Calculated properties

compound & symmetry & system & functional & remark & work function [eV] \\
\hline
In3Se & R-3m & (10-10) surface, 4.5 Å film & hybrid DFT (HSE06) & doubtful & 4.20 \\